Computed values

r²SCAN+rVV10 gives Ba2CuF2Te2 (P-4m2, #115) an electronic DOS at the Fermi energy of 0.54 per eV per atom.
DFT-r2SCAN predicts that Mg3PdAg2 (P4/mmm) has an electronic DOS at the Fermi energy of 0.30 per eV per atom.
DFT-r2SCAN gives Fe3Rh4Ti (P4/mmm, #123) an electronic DOS at the Fermi energy of 0.96 per eV per atom.
DFT-r2SCAN predicts that NiPd2 (I4/mmm, #139) has an electronic DOS at the Fermi energy of 0.84 per eV per atom.
DFT-r2SCAN gives Ag5BiS6 (C2/m, #12) an electronic DOS at the Fermi energy of 0.44 per eV per atom.
DFT-r2SCAN gives BiSbSc2Ti2 (I4mm, #107) an electronic DOS at the Fermi energy of 0.64 per eV per atom.
DFT-r2SCAN gives Hf2TiNi2Pd2As4 (Pm) an electronic DOS at the Fermi energy of 0.092 per eV per atom.
DFT-r2SCAN gives Al20Cr2U (Fd-3m, #227) an electronic DOS at the Fermi energy of 0.47 per eV per atom.